Computed values

| compound | symmetry | system | method | remark | total spin magnetic moment of the cell [μ_B] | max. atomic spin moment m_s [μ_B] |
|---|---|---|---|---|---|---|
| wurtzite H4NF | - | neutral fluorine monovacancy, 36-site supercell | GGA-PBE | - | 0.958 | 0.037 |
| β-CrPO4 | - | tin dopant on a phosphorus site, 16.7% Sn substitution | GGA-PBEsol | not the ground state | 17 | 2.750 |
| TiGeO4 | #30 | aluminum dopant on a titanium site, 1 in every 4 substituted | GGA-PBE | - | 0.999 | 0.175 |
| Cs2LiInCl4 | #99 | sulfur dopant on a chlorine site (next to 1 Li), 1 in every 16 substituted | GGA-PBEsol | - | 1 | 0.403 |
| Si clathrate VIII | - | phosphorus substitutional (site 2 of 4), 2.17% P substitution | GGA-PBE | doubtful | 0.278 | 0.003 |
| HfSn2GeO8 | Imm2 | Bi substituting for Sn (site 2 of 2), 16.7% Bi | GGA-PBE | doubtful | 0.332 | 0.068 |
| SbSeI | Pnma | Te substituting for I, 1 in 8 | LDA | doubtful | 0.422 | 0.110 |
| cubic Li3Bi | - | calcium dopant on a lithium site (next to 4 Bi and 4 Li), 1 in every 24 substituted | PBE+D3(BJ) | doubtful | 0.000 | 0.000 |